First-principles data

At the PBEsol+DMFT level, the (110) surface of V2CrCo (P4/mmm) (4.1 Å film) shows a maximum dynamically screened moment of a d shell in the paramagnetic state of 0.800 Bohr magnetons, a largest instantaneous d-shell moment m$_{inst}$ of 2.253 Bohr magnetons and a ratio of the quasiparticle effective mass to the band mass of 1.594. According to PBEsol+DMFT, the (100) surface of LaCoGe3 (I4mm) (6.5 Å film) has a maximum dynamically screened moment of a d shell in the paramagnetic state of 0.240 Bohr magnetons, a largest instantaneous d-shell moment m$_{inst}$ of 1.416 Bohr magnetons and a ratio of the quasiparticle effective mass to the band mass of 1.237.